Formula; Symmetry; Case; Functional; Remark; Result; experiment
CsMg3CdAs3; Pmm2; -; r2SCAN meta-GGA; -; "hole conductivity effective mass (directional harmonic mean) 1.240 mₑ; G_Hill 19.47 GPa; Hill-averaged Young's modulus 48.08 GPa; polycrystalline Poisson's ratio ν (Hill average) 0.234; polycrystalline longitudinal sound velocity 3.683 km s⁻¹"; -
ordered HfPtS1.5Se2.5; P3m1; -; r²SCAN+D3(BJ); -; average electron effective mass 0.57 mₑ; -
xenon (Xe); Im-3m; shear strain of +2.4% between the [001] and [110] directions; DFT-LDA; -; "strain energy 0.552 meV/atom; shearing stress 0.148 GPa"; -
BeZn3TeS3; Imm2; Cm atomic arrangement with 42% mixed pairs; DFT (PBEsol); -; "energy at which optical absorption first reaches 10 per micrometre 3.191 eV; reflectance R at λ = 589 nm 23.71 %; index of refraction n for 589 nm light 2.896; extinction coefficient k at 589 nm 0.074; index of refraction n for 193 nm light 2.092; extinction coefficient k at 193 nm 2.425"; -
Y2CoGa8; P4/mmm; -; DFT (PBEsol); -; mean atomic volume 17.4 A^3/atom; -
In2Al4As5P; P3m1; -; r2SCAN meta-GGA; -; bulk modulus B 71 GPa; -
Ba4Ga3Ge; Pmm2; -; DFT (PBEsol); -; formation enthalpy -0.45 eV/atom; -
Na2MnTeO6; R3; ferromagnetic configuration; TM; doubtful: it includes the strain energy of another functional's geometry; formation enthalpy -1.70 eV/atom; -
CuZn; Pmmn; -; SevenNet-l3i5 (machine-learned potential); -; bulk modulus B 112 GPa; CuZn (Pm-3m): bulk modulus 116.2 GPa (298 K, adiabatic)
CaPt2AlGa; P4/nmm; -; MS-B86bl; -; near-Fermi-level density of states (DOS, window half-width ≈ 0.2 eV) 0.398 states/eV per atom; -
MgAu5Sn; P4/mmm; -; AM05; -; near-Fermi-level density of states (DOS, window half-width ≈ 0.2 eV) 0.378 states/eV per atom; -
TaV2C; Cmcm; -; MACE-MPA-0 (machine-learned potential); -; formation enthalpy -0.30 eV/atom; -
Ba3Ga4Ge2; C2/m; -; DFT (PBEsol); -; mean atomic volume 27.5 A^3/atom; -
defect chalcopyrite manganese gallium selenide; -; -; r2SCAN meta-GGA; -; net magnetic moment μ 0.71 Bohr magnetons per atom; -
BaPdZn3; Pm-3m; at p = 4 GPa; DFT (PBEsol); -; near-Fermi-level density of states (DOS, window half-width ≈ 0.2 eV) 0.527 states/eV per atom; -
Zr3Pt4As4; I-42m; -; TASK; -; average electron effective mass 0.19 mₑ; -
CdSnSSe; P6_3mc; -; r²SCAN+rVV10; -; formation enthalpy -0.38 eV/atom; -
V2MnSn5Si; C2; -; r2SCAN meta-GGA; -; "near-Fermi-level density of states (DOS, window half-width ≈ 0.2 eV) 0.540 states/eV per atom; degree of spin polarisation around EF 1.62 %; maximum site-projected spin moment 3.638 μB"; -
Nb2Mo3Se10; Cm; -; GFN1-xTB (tight binding); doubtful: the gap is so narrow that the bands may be crossed or inverted; calculated minimum direct band gap 0.096 eV; -
MgMnTeO6; P312; at p = 6 GPa; PBEsol+DMFT; not the ground state; "highest long-lived on-site d-electron moment in the paramagnetic (PM) phase 2.930 μB; largest instantaneous d-shell moment m_inst 3.133 μB"; -
ordered Hf0.5Ti0.5PdNiAl; Pmn2_1; -; r2SCAN meta-GGA; -; near-Fermi-level density of states (DOS, window half-width ≈ 0.4 eV) 0.638 states/eV per atom; -
ordered Hg0.25Zn0.75S0.5Te0.5; R3m; -; PET-MAD-S 1.6 (machine-learned potential); -; mean atomic volume 25.3 A^3/atom; -
Au4CdHgBr8; Amm2; -; optB88-vdW; doubtful: it relaxed to a cell whose proportions differ from the given one's by over 8%; mean atomic volume 29.7 A^3/atom; -
Al6Se5S; P3m1; (0001) plane strained biaxially by +1.5%; r²SCAN+D3(BJ); -; "hole conductivity effective mass (directional harmonic mean) 0.515 mₑ; strain energy 4.152 meV/atom; average in-plane stress (σxx + σyy)/2 (tensile > 0) 1.811 GPa"; -